{"formula": "gas-phase reaction PCl2(OH) → PCl2 + OH", "xc": "a collision-limit estimate on ωB97M(2)//PBE0-D3(BJ)", "remark": "not checked against measurements", "log10 of an upper bound on the high-pressure rate constant in s⁻¹ (200 °C)": -27.2, "log10 of an upper bound on the high-pressure rate constant in s⁻¹ (300 °C)": -19.3, "log10 of an upper bound on the high-pressure rate constant in s⁻¹ (400 °C)": -13.8}
{"formula": "gas-phase reaction TiF2(OH)2 → TiF(OH)2 + F", "xc": "a collision-limit estimate on ωB97M(2)//PBE0-D3(BJ)", "remark": "not checked against measurements", "log10 of an upper bound on the high-pressure rate constant in s⁻¹ (200 °C)": -44.2, "log10 of an upper bound on the high-pressure rate constant in s⁻¹ (300 °C)": -33.6, "log10 of an upper bound on the high-pressure rate constant in s⁻¹ (400 °C)": -26.1}
{"formula": "gas-phase reaction AsEt2 → AsEt + Et", "xc": "a collision-limit estimate on ωB97M-V//PBE0-D3(BJ)", "remark": "not checked against measurements", "log10 of an upper bound on the high-pressure rate constant in s⁻¹ (200 °C)": -6.6, "log10 of an upper bound on the high-pressure rate constant in s⁻¹ (300 °C)": -2.0, "log10 of an upper bound on the high-pressure rate constant in s⁻¹ (400 °C)": 1.3}
{"formula": "gas-phase reaction SbH2(NHtBu) → SbH2 + NHtBu", "xc": "a collision-limit estimate on ωB97M-V//PBE0-D3(BJ)", "remark": "not checked against measurements", "log10 of an upper bound on the high-pressure rate constant in s⁻¹ (200 °C)": -6.4, "log10 of an upper bound on the high-pressure rate constant in s⁻¹ (300 °C)": -2.0, "log10 of an upper bound on the high-pressure rate constant in s⁻¹ (400 °C)": 1.1}
{"formula": "gas-phase reaction GeMe3(OtBu) → GeMe3 + OtBu", "xc": "a collision-limit estimate on ωB97M(2)//PBE0-D3(BJ)", "remark": "not checked against measurements", "log10 of an upper bound on the high-pressure rate constant in s⁻¹ (200 °C)": -24.5, "log10 of an upper bound on the high-pressure rate constant in s⁻¹ (300 °C)": -16.8, "log10 of an upper bound on the high-pressure rate constant in s⁻¹ (400 °C)": -11.4}
{"formula": "gas-phase reaction ZnCl(NiPr2) → ZnCl + NiPr2", "xc": "a collision-limit estimate on ωB97M-V//PBE0-D3(BJ)", "remark": "not checked against measurements; unsure, as CCSD(T) disagrees", "log10 of an upper bound on the high-pressure rate constant in s⁻¹ (200 °C)": -13.9, "log10 of an upper bound on the high-pressure rate constant in s⁻¹ (300 °C)": -8.2, "log10 of an upper bound on the high-pressure rate constant in s⁻¹ (400 °C)": -4.2}
{"formula": "gas-phase reaction BBr3(NH2Me) → BBr3 + MeNH2", "xc": "a collision-limit estimate on CCSD(T)//PBE0-D3(BJ)", "remark": "not checked against measurements", "log10 of an upper bound on the high-pressure rate constant in s⁻¹ (200 °C)": 3.0, "log10 of an upper bound on the high-pressure rate constant in s⁻¹ (300 °C)": 5.7, "log10 of an upper bound on the high-pressure rate constant in s⁻¹ (400 °C)": 7.6}
{"formula": "the gas-phase reaction BaCl2 → BaCl + Cl", "xc": "a collision-limit estimate on r²SCAN-D4//PBE0-D3(BJ)", "remark": "not checked against measurements", "log10 of an upper bound on the high-pressure rate constant in s⁻¹ (200 °C)": -38.7, "log10 of an upper bound on the high-pressure rate constant in s⁻¹ (300 °C)": -29.2, "log10 of an upper bound on the high-pressure rate constant in s⁻¹ (400 °C)": -22.5}
{"formula": "gas-phase reaction InBr3(AsH3) → InBr3 + AsH3", "xc": "a collision-limit estimate on CCSD(T)//PBE0-D3(BJ)", "remark": "not checked against measurements", "log10 of an upper bound on the high-pressure rate constant in s⁻¹ (200 °C)": 11.5, "log10 of an upper bound on the high-pressure rate constant in s⁻¹ (300 °C)": 12.4, "log10 of an upper bound on the high-pressure rate constant in s⁻¹ (400 °C)": 13.1}
{"formula": "gas-phase reaction MoO2Et2 → MoO2Et + Et", "xc": "a collision-limit estimate on PBE0-D3(BJ)", "remark": "not checked against measurements", "log10 of an upper bound on the high-pressure rate constant in s⁻¹ (200 °C)": -8.7, "log10 of an upper bound on the high-pressure rate constant in s⁻¹ (300 °C)": -3.8, "log10 of an upper bound on the high-pressure rate constant in s⁻¹ (400 °C)": -0.3}
{"formula": "gas-phase reaction Hf(CF3)(OMe)3 → Hf(CF3)(OMe)2 + OMe", "xc": "a collision-limit estimate on CCSD(T)//PBE0-D3(BJ)", "remark": "not checked against measurements; a species has a lower, rearranged form", "log10 of an upper bound on the high-pressure rate constant in s⁻¹ (200 °C)": -38.8, "log10 of an upper bound on the high-pressure rate constant in s⁻¹ (300 °C)": -28.5, "log10 of an upper bound on the high-pressure rate constant in s⁻¹ (400 °C)": -21.2}
{"formula": "gas-phase reaction GeH2(CO) → GeH2 + CO", "xc": "a collision-limit estimate on CCSD(T)//PBE0-D3(BJ)", "remark": "not checked against measurements", "log10 of an upper bound on the high-pressure rate constant in s⁻¹ (200 °C)": 9.7, "log10 of an upper bound on the high-pressure rate constant in s⁻¹ (300 °C)": 10.9, "log10 of an upper bound on the high-pressure rate constant in s⁻¹ (400 °C)": 11.7}
{"formula": "gas-phase reaction SnH3(NCO) → SnH3 + NCO", "xc": "a collision-limit estimate on CCSD(T)//PBE0-D3(BJ)", "remark": "not checked against measurements", "log10 of an upper bound on the high-pressure rate constant in s⁻¹ (200 °C)": -24.5, "log10 of an upper bound on the high-pressure rate constant in s⁻¹ (300 °C)": -17.2, "log10 of an upper bound on the high-pressure rate constant in s⁻¹ (400 °C)": -12.1}
{"formula": "gas-phase reaction Ru(allyl)2(cod) → Ru(allyl)(cod) + allyl", "case": "cod: 1,5-cyclooctadiene", "xc": "a collision-limit estimate on CCSD(T)//PBE0-D3(BJ)", "remark": "not checked against measurements; the program warned about an electronic state", "log10 of an upper bound on the high-pressure rate constant in s⁻¹ (200 °C)": -8.6, "log10 of an upper bound on the high-pressure rate constant in s⁻¹ (300 °C)": -3.4, "log10 of an upper bound on the high-pressure rate constant in s⁻¹ (400 °C)": 0.3}
{"formula": "gas-phase reaction Fe(C2Me2)(CO)4 → Fe(CO)4 + butyne", "case": "C2Me2: 2-butyne, butyne: 2-butyne", "xc": "a collision-limit estimate on PBE0-D3(BJ)", "remark": "not checked against measurements; a ground state's spin is unsure", "log10 of an upper bound on the high-pressure rate constant in s⁻¹ (200 °C)": 8.5, "log10 of an upper bound on the high-pressure rate constant in s⁻¹ (300 °C)": 10.5, "log10 of an upper bound on the high-pressure rate constant in s⁻¹ (400 °C)": 11.9}
{"formula": "the gas-phase reaction ReCp(CO)2(NMe3) → ReCp(CO)2 + NMe3", "xc": "a collision-limit estimate on ωB97M-V//PBE0-D3(BJ)", "remark": "not checked against measurements", "log10 of an upper bound on the high-pressure rate constant in s⁻¹ (200 °C)": 0.1, "log10 of an upper bound on the high-pressure rate constant in s⁻¹ (300 °C)": 3.5, "log10 of an upper bound on the high-pressure rate constant in s⁻¹ (400 °C)": 5.8}
{"formula": "gas-phase reaction [Zn(vinyl)Cl]2 → 2 Zn(vinyl)Cl", "xc": "a collision-limit estimate on PBE0-D3(BJ)", "remark": "not checked against measurements", "log10 of an upper bound on the high-pressure rate constant in s⁻¹ (200 °C)": 10.0, "log10 of an upper bound on the high-pressure rate constant in s⁻¹ (300 °C)": 11.4, "log10 of an upper bound on the high-pressure rate constant in s⁻¹ (400 °C)": 12.5}
{"formula": "gas-phase reaction B(NMe2) → B + NMe2", "xc": "a collision-limit estimate on r²SCAN-D4//PBE0-D3(BJ)", "remark": "not checked against measurements", "log10 of an upper bound on the high-pressure rate constant in s⁻¹ (200 °C)": -36.0, "log10 of an upper bound on the high-pressure rate constant in s⁻¹ (300 °C)": -26.7, "log10 of an upper bound on the high-pressure rate constant in s⁻¹ (400 °C)": -20.2}
{"formula": "gas-phase reaction AlMe2(nBu) → AlMe2 + nBu", "xc": "a collision-limit estimate on PBE0-D3(BJ)", "remark": "not checked against measurements", "log10 of an upper bound on the high-pressure rate constant in s⁻¹ (200 °C)": -14.6, "log10 of an upper bound on the high-pressure rate constant in s⁻¹ (300 °C)": -8.5, "log10 of an upper bound on the high-pressure rate constant in s⁻¹ (400 °C)": -4.3}
{"formula": "gas-phase reaction Si(SiMe3)(NMe2)3 → Si(NMe2)3 + SiMe3", "xc": "a collision-limit estimate on ωB97M(2)//PBE0-D3(BJ)", "remark": "not checked against measurements", "log10 of an upper bound on the high-pressure rate constant in s⁻¹ (200 °C)": -16.3, "log10 of an upper bound on the high-pressure rate constant in s⁻¹ (300 °C)": -9.9, "log10 of an upper bound on the high-pressure rate constant in s⁻¹ (400 °C)": -5.5}
{"formula": "gas-phase reaction PH2(nPr) → PH2 + nPr", "xc": "a collision-limit estimate on PBE0-D3(BJ)", "remark": "not checked against measurements", "log10 of an upper bound on the high-pressure rate constant in s⁻¹ (200 °C)": -12.2, "log10 of an upper bound on the high-pressure rate constant in s⁻¹ (300 °C)": -6.7, "log10 of an upper bound on the high-pressure rate constant in s⁻¹ (400 °C)": -2.9}
{"formula": "gas-phase reaction Zr(NH2)2(NMe2)2 → Zr(NH2)(NMe2)2 + NH2", "xc": "a collision-limit estimate on PBE0-D3(BJ)", "remark": "not checked against measurements", "log10 of an upper bound on the high-pressure rate constant in s⁻¹ (200 °C)": -26.2, "log10 of an upper bound on the high-pressure rate constant in s⁻¹ (300 °C)": -18.6, "log10 of an upper bound on the high-pressure rate constant in s⁻¹ (400 °C)": -13.3}
{"formula": "gas-phase reaction MoCl5(NCO) → MoCl5 + NCO", "xc": "a collision-limit estimate on CCSD(T)//PBE0-D3(BJ)", "remark": "not checked against measurements", "log10 of an upper bound on the high-pressure rate constant in s⁻¹ (200 °C)": 2.1, "log10 of an upper bound on the high-pressure rate constant in s⁻¹ (300 °C)": 5.0, "log10 of an upper bound on the high-pressure rate constant in s⁻¹ (400 °C)": 7.1}
{"formula": "the gas-phase reaction Lu(OiPr)3 → Lu(OiPr)2 + OiPr", "xc": "a collision-limit estimate on r²SCAN-D4//PBE0-D3(BJ)", "remark": "not checked against measurements", "log10 of an upper bound on the high-pressure rate constant in s⁻¹ (200 °C)": -28.9, "log10 of an upper bound on the high-pressure rate constant in s⁻¹ (300 °C)": -20.6, "log10 of an upper bound on the high-pressure rate constant in s⁻¹ (400 °C)": -14.8}
{"formula": "gas-phase reaction Co(tfac)3 → Co(tfac)2 + tfac", "case": "tfac: trifluoroacetylacetonato", "xc": "a collision-limit estimate on ωB97M-V//PBE0-D3(BJ)", "remark": "not checked against measurements; the functionals disagree widely", "log10 of an upper bound on the high-pressure rate constant in s⁻¹ (200 °C)": 2.7, "log10 of an upper bound on the high-pressure rate constant in s⁻¹ (300 °C)": 6.3, "log10 of an upper bound on the high-pressure rate constant in s⁻¹ (400 °C)": 8.8}
{"formula": "the gas-phase reaction AlCl3(PMe3) → AlCl3 + PMe3", "xc": "a collision-limit estimate on r²SCAN-D4//PBE0-D3(BJ)", "remark": "not checked against measurements", "log10 of an upper bound on the high-pressure rate constant in s⁻¹ (200 °C)": 0.9, "log10 of an upper bound on the high-pressure rate constant in s⁻¹ (300 °C)": 4.0, "log10 of an upper bound on the high-pressure rate constant in s⁻¹ (400 °C)": 6.1}
{"formula": "gas-phase reaction ZnMe(OtBu) → ZnMe + OtBu", "xc": "a collision-limit estimate on CCSD(T)//PBE0-D3(BJ)", "remark": "not checked against measurements", "log10 of an upper bound on the high-pressure rate constant in s⁻¹ (200 °C)": -25.7, "log10 of an upper bound on the high-pressure rate constant in s⁻¹ (300 °C)": -18.0, "log10 of an upper bound on the high-pressure rate constant in s⁻¹ (400 °C)": -12.6}
{"formula": "gas-phase reaction SiMe2Cl2 → SiMe2Cl + Cl", "xc": "a collision-limit estimate on PBE0-D3(BJ)", "remark": "not checked against measurements", "log10 of an upper bound on the high-pressure rate constant in s⁻¹ (200 °C)": -34.3, "log10 of an upper bound on the high-pressure rate constant in s⁻¹ (300 °C)": -25.3, "log10 of an upper bound on the high-pressure rate constant in s⁻¹ (400 °C)": -19.0}
{"formula": "gas-phase reaction ZnH(NHtBu) → ZnH + NHtBu", "xc": "a collision-limit estimate on r²SCAN-D4//PBE0-D3(BJ)", "remark": "not checked against measurements", "log10 of an upper bound on the high-pressure rate constant in s⁻¹ (200 °C)": -16.2, "log10 of an upper bound on the high-pressure rate constant in s⁻¹ (300 °C)": -10.2, "log10 of an upper bound on the high-pressure rate constant in s⁻¹ (400 °C)": -6.0}
{"formula": "gas-phase reaction IrCp(CO)(PMe3) → IrCp(PMe3) + CO", "xc": "a collision-limit estimate on PBE0-D3(BJ)", "remark": "not checked against measurements", "log10 of an upper bound on the high-pressure rate constant in s⁻¹ (200 °C)": -16.5, "log10 of an upper bound on the high-pressure rate constant in s⁻¹ (300 °C)": -10.4, "log10 of an upper bound on the high-pressure rate constant in s⁻¹ (400 °C)": -6.1}
{"formula": "gas-phase reaction YCl2(NHMe) → YCl2 + NHMe", "xc": "a collision-limit estimate on PBE0-D3(BJ)", "remark": "not checked against measurements", "log10 of an upper bound on the high-pressure rate constant in s⁻¹ (200 °C)": -23.1, "log10 of an upper bound on the high-pressure rate constant in s⁻¹ (300 °C)": -15.8, "log10 of an upper bound on the high-pressure rate constant in s⁻¹ (400 °C)": -10.7}
{"formula": "gas-phase reaction Ni(CO)3(py) → Ni(CO)2(py) + CO", "case": "py: pyridine", "xc": "a collision-limit estimate on ωB97M(2)//PBE0-D3(BJ)", "remark": "not checked against measurements", "log10 of an upper bound on the high-pressure rate constant in s⁻¹ (200 °C)": 2.1, "log10 of an upper bound on the high-pressure rate constant in s⁻¹ (300 °C)": 4.7, "log10 of an upper bound on the high-pressure rate constant in s⁻¹ (400 °C)": 6.6}